First-principles data

Ni$_5$AuSn$_6$ [R$\bar{3}$] | PBEsol | average volume per atom: 17.6 A^3/atom
MgS$_2$ [Pa$\bar{3}$] | r²SCAN | average volume per atom: 19.0 A^3/atom
Al$_3$Ga$_2$N$_4$As [R3m] | HSE06 | average volume per atom: 13.3 A^3/atom
211 MAX phase Ti$_2$AlC | OFR2 | average volume per atom: 13.7 A^3/atom